First-principles data

BiSbTe3 (P21/m) by SevenNet-l3i5+D3(BJ) (machine-learned potential) → volume 32.5 Å³/atom
Pt (Fm-3m), Ag substituting for Pt, 1 in 27 by DFT-r2SCAN → density of states within about 0.4 eV of the Fermi level 1.404 states/eV per atom
low cristobalite (SiO2), (001) face, 5.3 Å film by HSE06@PBE → calculated band gap 5.14 eV; vs measured: bulk SiO2 (amorphous): band gap 8.9 eV (approximate)
Cs2SnBr2I4 (I4/mmm), (101) surface, 20.5 Å film by HSE06@PBE → ionization energy 6.32 eV
LaYH6O6 (P-6, #174) by DFT (LDA) → mean electron effective mass 0.55 m_e
Ti3Nb2CN4 (Cm), neutral Nb vacancy (next to 2 C and 4 N), 30-atom cell by rVV10 → density of states within about 0.4 eV of the Fermi level 0.337 states/eV per atom
Ti2HfCN2 (Immm, #71) by DFT-PBE → formation energy -1.47 eV/atom
ZrSnSe2Te2 (Pm, #6) by DFT-PBE → density of states within about 0.2 eV of the Fermi level 0.287 states/eV per atom
NaTiAsCl (R3m, #160) by PET-MAD-S 1.6 (machine-learned potential) → bulk modulus 40 GPa
Ta2RuCo (110) surface (P4/mmm, #123), 6.4 Å film by DFT-r2SCAN (remark: not the ground state) → net magnetic moment 0.20 μB/atom
Ti2VMoN2 (100) surface (Imm2, #44), 4.0 Å film by DFT (LDA) (remark: doubtful: it includes the strain energy of another functional's geometry) → surface energy 2.31 J/m2
ordered Hf0.5Ti0.5C (P4/mmm, #123) by DFT-PBEsol → calculated band gap 0.00 eV
CoNiAl2 (Pmm2), (110) surface, 4.3 Å film by PET-OMat-S (machine-learned potential) → surface energy 1.29 J/m2
MoSSe (P63mc), sheet, 1 layer by DFT (LDA) (remark: doubtful) → electron affinity 3.84 eV
WTaC2 (P-6, #174) by DFT-r2SCAN (remark: doubtful: it includes the strain energy of another functional's geometry) → formation energy -0.05 eV/atom
Ni4Pt2Si3 (Amm2) by DFT-r2SCAN → volume 12.5 Å³/atom